Computed values

Compound & Space group & Case & Method & Remark & Result \\
\hline
Mo₃S₆Te₂W & No. 187 & at T = 300 K & r²SCAN+rVV10 & - & cubic force at classical thermal amplitudes (% of harmonic) 12; percent of heat-carrying phonon scattering due to four-phonon processes 3; percentage contribution of tunneling to thermal conductivity 0.00 \\
chalcopyrite zinc tin arsenide & - & - & r²SCAN & - & hole polaron coupling constant α 0.12; Fröhlich α for electrons 0.035 \\
Hf3SiO8 & P-43m & holes & HSE06 + spin-orbit coupling & The holes are so heavy that they may hop rather than move in bands, which the calculation assumes & maximum S²σ/τ at 300 K 35 ×10¹⁰ W/(m K² s); maximum S²σ/τ at 600 K 44 ×10¹⁰ W/(m K² s); maximum S²σ/τ at 900 K 46 ×10¹⁰ W/(m K² s) \\
tricalcium silicate & No. 186 & - & r²SCAN & signs depend on the cell's orientation & e15 0.18 C/m²; e31 0.61 C/m²; e33 -0.94 C/m² \\
MoZn₆ & No. 225 & - & r²SCAN & - & dν/dP of the highest-wavenumber mode 5.1 cm-1/GPa; Gruneisen parameter of the highest phonon mode 2.20; lowest mode Grüneisen constant from 50 cm-1 upwards -0.2; bulk modulus B 109 GPa \\
hexagonal Al₄C₄Si & - & - & r²SCAN & - & square root of the per-axis mean-square displacement (MSD) of Al at 0 K 0.045 Å; square root of the per-axis mean-square displacement (MSD) of Si at 0 K 0.041 Å; square root of the per-axis mean-square displacement (MSD) of C at 0 K 0.050 Å \\
B₁₀Ba₂H₂Na₂O₁₉ & No. 5 & hole-type charge carriers & r²SCAN + spin-orbit coupling & The holes are so heavy that they may hop rather than move in bands, which the calculation assumes & absolute Seebeck coefficient S(T = 900 K) at doping level N = 1e+18 cm⁻³ 766 μV K⁻¹; absolute Seebeck coefficient S(T = 900 K) at doping level N = 1e+19 cm⁻³ 568 μV K⁻¹; absolute Seebeck coefficient S(T = 900 K) at doping level N = 1e+20 cm⁻³ 369 μV K⁻¹; absolute Seebeck coefficient S(T = 900 K) at doping level N = 1e+21 cm⁻³ 163 μV K⁻¹ \\
Co₄Se₈Sn & No. 216 & - & r²SCAN & - & largest phonon frequency in the Brillouin zone 293 cm-1; average phonon frequency ⟨ω⟩ 184 cm-1; equivalent Debye temperature for the first phonon frequency moment 353 K; widest gap in the phonon density of states 12 cm-1; energy of zero-point lattice vibrations 34.3 meV/atom; specific heat at constant volume at 298 K 0.305 J/(g K) \\
Ag₃F₈In & No. 1 & - & PBEsol+U & signs depend on the cell's orientation & d21 4.4 pC/N; d22 -5.4 pC/N; d23 0.8 pC/N; d24 -2.8 pC/N; d25 3.3 pC/N; d26 -0.2 pC/N \\
Ba₃S₅Si & No. 62 & at T = 600 K & r²SCAN+rVV10 & - & a-axis lattice thermal conductivity 0.60 W/mK; lattice thermal conductivity along [010] 0.71 W/mK; lattice thermal conductivity along the c axis 0.66 W/mK \\
Ba₂CuO₆U & No. 87 & at T = 300 K & r²SCAN & - & 50% thermal conductivity accumulation frequency at 100 nm grain size 103 cm-1; 90% thermal conductivity accumulation frequency at 100 nm grain size 475 cm-1 \\
pyrochlore calcium pyroantimonate & - & at T = 600 K & r²SCAN & - & 50% thermal conductivity accumulation frequency at 100 nm grain size 98 cm-1; 90% thermal conductivity accumulation frequency at 100 nm grain size 307 cm-1 \\